Calculated properties

When Ga₄PAs₃ (space group No. 38) (on the lattice of Al4PAs3) is calculated with GFN1-xTB (tight binding), the bulk modulus K is 95 GPa.
We ran PET-MAD-S 1.6+D3(BJ) (machine-learned potential) on HfTiO₄ (hafnium titanate) (space group No. 31) (+2.25% shear strain between [001] and [010]) and found that its energy relative to the unstrained structure is 0.295 meV/atom and its shear component of the stress tensor is 0.261 GPa.